First-principles data

| compound | symmetry | system | expt. | functional | remark | result |
|---|---|---|---|---|---|---|
| NaAuCl₂ | Amm2, orthorhombic | external pressure of 2 GPa | - | GGA-PBEsol | - | volume 19.9 Å³ per atom |
| LiAgB₂Si₂ | P3̄m1, trigonal | - | - | TPSS | doubtful: it includes the strain energy of another functional's geometry | energy of formation 0.13 eV per atom |
| Sn₅Ge₃O₈ | Imm2, orthorhombic | ε_biax = +2.25% in the (001) plane | - | r²SCAN+rVV10 | - | volume 16.4 Å³ per atom |
| HfWO₄ | P2₁, monoclinic | +3% equibiaxial strain in (001), other strain components zero | - | PET-MAD-S 1.6 (machine-learned potential) | - | energy relative to the unstrained cell 29.56 meV/atom; mean in-plane stress, positive in tension 13.61 GPa |
| ZrCr₆AlSn₅ | P6̄m2, hexagonal | - | - | GGA-PBE | - | energy of formation 0.05 eV per atom |
| Li₂CSe₃ | C2/m, monoclinic | - | - | SevenNet-0 (machine-learned potential) | - | volume 22.4 Å³ per atom |
| In₃Ga₅Te₃Se₅ | P3m1, trigonal | ε_biax = -0.8% in the (112̄0) plane | - | PBE+D3(BJ) | - | energy relative to the unstrained cell 0.701 meV/atom; mean in-plane stress, positive in tension -0.458 GPa |
| TaV₂WCN₃ | P3m1, trigonal | - | - | PET-OMAD-S (machine-learned potential) | - | energy of formation -0.83 eV per atom |
| GaAlTe2 | - | sheet, -1.6% biaxial strain in its plane | - | PBEsol+SOC | - | computed smallest direct gap 2.037 eV |
| GaAlP₂ | P4̄m2, tetragonal | - | - | PET-OMAD-S+D3(BJ) (machine-learned potential) | - | shear modulus (Hill average) 43.58 GPa; Young's modulus (Hill average) 111.8 GPa; elastic constant C11 154.1 GPa; elastic constant C12 36.98 GPa; elastic constant C13 66.67 GPa; elastic constant C33 124.4 GPa |
| CoAsO₃ | R3c, rhombohedral | ε_biax = +3% in the (0001) plane | - | RPBE | doubtful: the gap is so narrow that the bands may be crossed or inverted | computed smallest direct gap 0.395 eV |
| Ta₃AlC₂ | P6₃/mmc, hexagonal | - | a = 3.09, c = 19.15 Å (MAX phase), density 12.2 g/cm³ (theoretical density from lattice parameters) | LDA | - | lattice constant a 3.064 Å; lattice constant c 19.01 Å; density 12.76 g/cm³; mean distance to the nearest neighbour 2.280 Å; shortest distance from Ta to its first shell of neighbours 2.165 Å; longest distance from Ta to its first shell of neighbours 2.197 Å |
| HfVN₂ | P6̄m2, hexagonal | - | - | PET-OMAD-S (machine-learned potential) | without LO-TO splitting | top optical phonon 676 cm⁻¹ |
| MoSiAs | P4/nmm, tetragonal | - | - | r²SCAN | - | elastic constant C33 285.6 GPa; elastic constant C44 90.51 GPa; Poisson's ratio (Hill average) 0.271; longitudinal speed of sound in a polycrystal 6.363 km/s; transverse speed of sound in a polycrystal 3.569 km/s; elastic Debye temperature 475.6 K |
| LaIr3Ge2 | P6/mmm | - | - | AM05 | - | volume 17.4 Å³ per atom |
| VNb₂N₃ | Immm, orthorhombic | - | - | WC | doubtful: it includes the strain energy of another functional's geometry | energy of formation -1.36 eV per atom |